{"compound": "GaIn5NP4As", "space_group": "R3", "method": "PBEsol", "energy of formation [eV/atom]": -0.17}
{"compound": "Be3Mg2S2Se3", "space_group": "R3m", "method": "r²SCAN", "mean electron mass [m_e]": 0.39}